SnCdPb2Te4 [Cccm, #66], -0.8% uniaxial strain along [100] | PBEsol | volume: 31 Å³/atom